Simulation summary

formula  case  functional  remark  result
non-crystalline In-Ga oxide of metal composition In:Ga = 1:5  O atom (neighbours Ga at 1.83 Å (which has 4 O), Ga at 1.90 Å (5 O), In at 2.11 Å (6 O)), no defects, quench #5, broadening = 1 eV, energy calibrated to expt. ZnO peak  LAK with a full core hole on r2SCAN geometries  not checked against measurements; a learned potential made the glass  O K-edge absorption cross section at the 1st of 4 peaks 0.95 Mb; O K-edge absorption cross section at the 2nd of 4 peaks 0.82 Mb; O K-edge absorption cross section at the 3rd of 4 peaks 0.83 Mb; O K-edge XAS intensity at the top of peak 4 of 4 (as a cross section) 0.48 Mb
non-crystalline Ga-Zn oxide of metal composition Ga:Zn = 5:1  O atom (neighbours Ga at 1.94 Å (which has 3 O), Zn at 2.01 Å (4 O), Ga at 2.03 Å (4 O), Ga at 2.05 Å (5 O); 2.3 Å from the defect) at an O vacancy (charge 0; the missing O was bonded to 3 Ga; nearest metals Ga at 1.5 Å, Ga at 1.6 Å, Ga at 2.1 Å, Ga at 3.6 Å and Ga at 3.7 Å), broadened by 1 eV, energy scale aligned to the experimental peak of ZnO  r2SCAN with half a core hole  not checked against measurements; a learned potential made the glass  O K-edge absorption cross section at the 1st of 4 peaks 1.36 Mb; O K-edge absorption cross section at the 2nd of 4 peaks 0.91 Mb; O K-edge absorption cross section at the 3rd of 4 peaks 0.76 Mb; O K-edge XAS intensity at the top of peak 4 of 4 (as a cross section) 0.83 Mb
amorphous phase of In-Ga-Zn-O with 3:1:2 cation stoichiometry  O atom (neighbours In at 2.09 Å (which has 6 O), Zn at 2.15 Å (5 O), In at 2.21 Å (6 O), In at 2.29 Å (6 O)), no defects, quench #7, broadening = 1 eV, energy calibrated to expt. ZnO peak  LAK with a full core hole on r2SCAN geometries  not checked against measurements; a learned potential made the glass  O K-edge absorption cross section at the 1st of 2 peaks 1.00 Mb; O K-edge absorption cross section at the 2nd of 2 peaks 0.80 Mb
non-crystalline In-Ga oxide of metal composition In:Ga = 1:1  O atom (neighbours Ga at 1.93 Å (which has 5 O), In at 2.05 Å (5 O), In at 2.17 Å (6 O)), no defects, quench #7, broadening = 1 eV, energy calibrated to expt. ZnO peak  LAK with a full core hole on r2SCAN geometries  not checked against measurements; a learned potential made the glass  O K-edge absorption cross section at the 1st of 3 peaks 0.82 Mb; O K-edge absorption cross section at the 2nd of 3 peaks 0.84 Mb; O K-edge absorption cross section at the 3rd of 3 peaks 0.32 Mb
amorphous phase of In-Ga-Zn-O with 1:3:6 cation stoichiometry  O atom (neighbours Zn at 1.92 Å (which has 4 O), Zn at 1.99 Å (4 O), Zn at 2.07 Å (5 O), In at 2.14 Å (5 O)), no defects, quench #7, broadening = 1 eV, energy calibrated to expt. ZnO peak  r2SCAN with a full core hole  not checked against measurements; a learned potential made the glass  O K-edge absorption cross section at the 1st of 3 peaks 0.97 Mb; O K-edge absorption cross section at the 2nd of 3 peaks 0.90 Mb; O K-edge absorption cross section at the 3rd of 3 peaks 0.54 Mb
amorphous phase of In-Ga-Zn-O with 2:2:1 cation stoichiometry  O atom (neighbours Ga at 1.81 Å (which has 4 O), Zn at 2.00 Å (5 O), In at 2.15 Å (6 O), In at 2.51 Å (6 O)), no defects, quench #8, broadening = 1 eV, energy calibrated to expt. ZnO peak  r2SCAN with half a core hole  not checked against measurements; a learned potential made the glass  O K-edge absorption cross section at the 1st of 3 peaks 0.90 Mb; O K-edge absorption cross section at the 2nd of 3 peaks 1.28 Mb; O K-edge absorption cross section at the 3rd of 3 peaks 0.80 Mb
InGaZnO4 quenched into the amorphous state at 270 K ps⁻¹  O atom (neighbours Ga at 1.78 Å (which has 4 O), Ga at 1.79 Å (5 O)), quenched structure 6 without defects, reorganized into a lower-energy form, spectrum broadened by 1 eV, energy scale aligned using the measured ZnO peak  r2SCAN with a full core hole  not checked against measurements; a learned potential made the glass  O K-edge absorption cross section at the 1st of 2 peaks 1.12 Mb; O K-edge absorption cross section at the 2nd of 2 peaks 0.78 Mb
amorphous In-Ga-Zn oxide (In:Ga:Zn = 2:3:1)  O atom (neighbours Ga at 1.88 Å (which has 5 O), Ga at 1.88 Å (4 O), In at 2.15 Å (6 O), Zn at 2.33 Å (5 O)), defect-free, quenched sample 6, 1 eV broadening, energy scale calibrated to ZnO's measured peak  r2SCAN with half a core hole  not checked against measurements; a learned potential made the glass  O K-edge absorption cross section at the 1st of 2 peaks 1.75 Mb; O K-edge absorption cross section at the 2nd of 2 peaks 1.08 Mb
amorphous In-Zn oxide (In:Zn = 1:3)  O atom (neighbours Zn at 1.92 Å (which has 4 O), Zn at 1.98 Å (4 O), In at 2.05 Å (6 O), In at 2.10 Å (5 O)), defect-free, quenched sample 5, 1 eV broadening, energy scale calibrated to ZnO's measured peak  LAK with a full core hole on r2SCAN geometries  not checked against measurements; a learned potential made the glass  O K-edge absorption cross section at the 1st of 3 peaks 0.89 Mb; O K-edge absorption cross section at the 2nd of 3 peaks 0.77 Mb; O K-edge absorption cross section at the 3rd of 3 peaks 0.39 Mb
amorphous In-Ga oxide (In:Ga = 3:1)  O atom (neighbours Ga at 1.92 Å (which has 6 O), In at 2.13 Å (6 O), In at 2.20 Å (6 O), In at 2.23 Å (5 O)), defect-free, quenched sample 6, 1 eV broadening, energy scale calibrated to ZnO's measured peak  r2SCAN with half a core hole  not checked against measurements; a learned potential made the glass  O K-edge absorption cross section at the 1st of 4 peaks 0.65 Mb; O K-edge absorption cross section at the 2nd of 4 peaks 0.81 Mb; O K-edge absorption cross section at the 3rd of 4 peaks 0.79 Mb; O K-edge XAS intensity at the top of peak 4 of 4 (as a cross section) 1.03 Mb
amorphous form of Ga2O3  mean spectrum of 8 random O atoms, no defects, quench #8, broadening = 1 eV, energy calibrated to expt. ZnO peak  r2SCAN with a full core hole  not checked against measurements; a learned potential made the glass  O K-edge absorption cross section at the 1st of 2 peaks 1.14 Mb; O K-edge absorption cross section at the 2nd of 2 peaks 0.76 Mb
non-crystalline Ga-Zn oxide of metal composition Ga:Zn = 2:1  O atom (neighbours Ga at 1.81 Å (which has 4 O), Zn at 1.93 Å (4 O), Zn at 2.01 Å (4 O)), no defects, quench #4, broadening = 1 eV, energy calibrated to expt. ZnO peak  LAK with a full core hole on r2SCAN geometries  not checked against measurements; a learned potential made the glass  O K-edge absorption cross section at the 1st of 2 peaks 0.94 Mb; O K-edge absorption cross section at the 2nd of 2 peaks 0.91 Mb